Crystal; Space group; Method; Result
GdTe2; Immm; r2SCAN meta-GGA; average volume per atom 31.6 A^3/atom
Rb3NaSn; R-3m; r2SCAN meta-GGA; calculated Eg 0.00 eV